Formula & Symmetry & Case & Method & Length of the most stretched Ga–Sb bond at 0% mean linear strain [angstrom] & Length of the most stretched Ga–Sb bond at 0.8% mean linear strain [angstrom] & Length of the most stretched Ga–Sb bond at 2% mean linear strain [angstrom] & Length of the most stretched Ga–Sb bond at 4% mean linear strain [angstrom] & Length of the most stretched Ga–Sb bond at 6% mean linear strain [angstrom] & Length of the most stretched Ga–Sb bond at 8% mean linear strain [angstrom] \\
\hline
cubic gallium(III) antimonide (GaSb) & F$\bar{4}$3m, No. 216 & under negative hydrostatic pressure & r²SCAN & 2.657 & 2.678 & 2.710 & 2.763 & 2.816 & 2.869 \\